Simulation summary

rhombohedral Ti₂Au₂C [#166], (101̄1) slab, slab thickness = 5.2 Å / HISS / work function φ: 3.9 eV